- Li2VBr4 (Cmmm): r2SCAN+U electron effective mass for density of states calculations 4.0 m_e, electron effective density of states (Nc) at room temperature 2e+20 per cm³, energy difference from the first conduction band to the next with the same spin 0.13 eV, effective mass (holes) 7.6 m_e, valence band DOS mass 12 m_e, valence-band effective DOS at room temperature 1.1e+21 per cm³
- CsAcMnS4 (P21/m): HSE06 hybrid DFT theoretical smallest direct gap 1.34 eV, theoretical band gap including spin-orbit coupling 1.31 eV